Sc on the Si site in β-N₄Si₃ (defect charge of -1) was studied in r²SCAN, where its Sc displacement from the ideal lattice site equals 0.14 angstrom.